Simulation summary

Q: What does DFT-r2SCAN give for Rh5Ir2Pt5 (No. 12)?
A: The real part of the dielectric constant at a wavelength of 633 nm is -31 and the Im(ε) at 633 nm is 29.

Task: estimate the r2SCAN+rVV10 result for ordered LiSr0.5Ca0.5Cl3 (No. 146).
Answer: 3p orbital population per Cl atom (occupied states) 5.8 and centroid of the occupied Cl 3p PDOS (E_VBM = 0) -1.11 eV

Task: estimate the r2SCAN+rVV10 result for C6H8CuIN2 (No. 14).
Answer: NN H–C separation 1.09 Å, NN N–C separation 1.34 Å, NN N–Cu separation 2.01 Å and NN Cu–I separation 2.60 Å

Q: What does r2SCAN+rVV10 give for Tl2AuSn3S8 (R3m)?
A: The local magnetic moment on Au is 0.15 Bohr magnetons.

Q: What does DFT-r2SCAN give for DyRh3C (Pm-3m)?
A: The Drude plasma energy ħΩ_p is 2.08 eV, the root-mean-square Fermi velocity is 4.97 ×10⁵ m/s and the λ × ρ0 is 66.7 ×10⁻¹⁶ Ω m².

Q: What does r2SCAN+U give for CaPu(BO3)2 (No. 148)?
A: The net magnetic moment μ is 0.40 μB/atom.

Q: What does DFT-r2SCAN give for Sr2Ni4GeAs3 (No. 115)?
A: The bulk elastic modulus is 99 GPa.

Task: estimate the DFT-r2SCAN result for Ca2Zn3GaAl4 (P-4m2).
Answer: bulk elastic modulus 66 GPa

Task: estimate the r2SCAN+rVV10 result for BaCd2Sb2 (P-3m1).
Answer: mean Bader atomic volume of barium 28.9 Å3, mean Bader atomic volume of cadmium 25.0 Å3 and mean Bader atomic volume of antimony 40.8 Å3

Task: estimate the DFT-r2SCAN result for ScPtCuSn (No. 216).
Answer: wavelength of the reflectance dip 410 nm and reflectance at the dip 35 %

Q: What does DFT-r2SCAN give for HoPt2Si2 (No. 129) (remark: metallic, and in good metals electrons carry most of the heat)?
A: The ratio of bulk modulus to shear modulus is 5.06, the P-wave velocity VP is 4.24 km/s, the transverse acoustic velocity is 1.68 km/s, the average sound velocity is 1.90 km/s, the θD is 220 K and the minimum lattice thermal conductivity is 0.64 W/(m·K).

Q: What does r2SCAN+rVV10 give for NpPo (No. 166)?
A: The calculated electronic band gap is 0.00 eV.

Q: What does r2SCAN+rVV10 give for RhPdBi6 (No. 12)?
A: The Drude plasma energy ħΩ_p is 2.57 eV, the root-mean-square Fermi velocity is 4.26 ×10⁵ m/s, the λ × ρ0 is 33.7 ×10⁻¹⁶ Ω m², the minimum plasma frequency is 2.45 eV, the maximum plasma energy ħω_p is 2.66 eV and the electrical resistivity times electron mean free path (ρ·λ) for transport along the best axis is 32.0 ×10⁻¹⁶ Ω m².

Task: estimate the DFT-r2SCAN result for Li6MoN4 (P42/nmc).
Answer: conduction-band effective mass 2.10 mₑ

Q: What does r2SCAN+U give for Tl2Fe(SO4)2·6H2O (P21/c)?
A: The NN H–O separation is 0.98 Å, the NN S–O separation is 1.48 Å, the NN Fe–O separation is 2.07 Å and the NN Tl–O separation is 2.80 Å.

Task: estimate the DFT-r2SCAN result for Hf2TiRh5 (No. 55).
Answer: wavelength of the reflectance dip 420 nm and reflectance at the dip 48 %